Computed values

crystal  symmetry  theory  average volume per atom [Å³ per atom]
Ti2HfLa4O12  R-3, #148  r2SCAN meta-GGA  12.8